## TaAuAl (P4/nmm), (001) surface, 8.7 Å film
r2SCAN+SOC results
work function: 4.53 eV